First-principles data

shorted MIM capacitor with a wurtzite AlN(0001) dielectric and Ag(110) electrodes, 8-cation-layer film, fcc Ag electrodes strained to the film's lattice, monodomain, sharp interfaces / RPBE on r2SCAN+rVV10 geometries (remark: not checked against measurements; the electrode is strained by up to 7.0%; an electrode reconstructed) / through-thickness electric field in the film (positive along P, negative against it) -7.5 MV/cm